Computed values

With vdW-DF-cx, we obtain for LaYSc2O6 (Cm) a hole conductivity effective mass (directional harmonic mean) of 1.786 m_0.
With PET-OMat-S (machine-learned potential), we obtain for Nb3 W1 (P4/mmm) (+1.6% biaxial strain in the (100) plane) a strain energy of 2.572 meV/atom and an average of the two in-plane principal stresses (tension taken as positive) of 1.683 GPa.
With r2SCAN, we obtain for Cs2 Ge1 O4 Pb1 (C2) a volume of 25 Å³ per atom.
With PBE, we obtain for C1 Si6 Sn1 (P-42m) (-1% biaxial strain in the (001) plane) a strain energy of 2.011 meV/atom and an average of the two in-plane principal stresses (tension taken as positive) of -1.643 GPa.
With HSE06, we obtain for PbSrHfTiO6 (Pmm2) a calculated minimum direct band gap of 4.471 eV.
Calculations on C1 In1 (Fm-3m) (on the lattice of InN) with PBEsol yield a density of states N(E) averaged over approximately E_F ± 0.2 eV of 0.475 states/eV per atom, a mean magnitude of the group velocity on the Fermi surface of 8.338 10⁵ m/s, a G_H of 78.82 GPa, a Hill-averaged Young's modulus of 209.2 GPa, a C11 of 357.4 GPa and a C12 of 124.2 GPa.
Calculations on Ba2SnGeF8 (P4mm) with r2SCAN+rVV10 yield an electron effective mass m* of 0.67 m_0.
With PBE, we obtain for beta-NaS a lowest zone-centre optic mode frequency (negative when imaginary) of 66.87 1/cm.
With PBE, we obtain for Pb2TiSnO6 (P4mm) a hole conductivity effective mass (directional harmonic mean) of 0.545 m_0.
Calculations on NaLaScNbO6 (C2/m) (+1% uniaxial strain along [100]) with PBEsol yield a strain energy of 0.814 meV/atom and a tension-positive uniaxial stress of 2.296 GPa.
Calculations on Ga2 Ni1 Zn1 (P-3m1) with PBEsol (remark: without LO-TO splitting) yield an ω_max(Γ) of 280 1/cm.
With PBEsol, we obtain for Ag1 Co2 Ta1 (P4/mmm) a volume of 13 Å³ per atom.
Calculations on Al1 O3 Y1 (R-3c) (at 2.5 GPa) with PBEsol (remark: without LO-TO splitting) yield an ω_max(Γ) of 774 1/cm.
With PBEsol, we obtain for Al5 Ir1 Rh4 (P4/m) a ΔH_f of -1.1 eV atom⁻¹.
Calculations on LiTaO3 (R3) (R3 order with 71% unlike pairs) with PBE yield a ρ of 6.300 g cm⁻³ and a nearest-neighbor distance averaged over all atoms of 1.953 Å. Experiment gives LiTaO3 (3m, R3c) a density of 7.45 g/cm³ (single crystal).
With WC, we obtain for Fe1 Pd3 (C2/m) a density of states N(E) averaged over approximately E_F ± 0.2 eV of 0.935 states/eV per atom, a mean magnitude of the group velocity on the Fermi surface of 3.297 10⁵ m/s, a spin polarization P close to the Fermi level of -59.99 % and a maximum local spin moment of 3.127 μB. In experiments on Fe1 Pd3 (Cu3Au type, Pm-3m), the ordered moment is 2.7 μB (for Fe).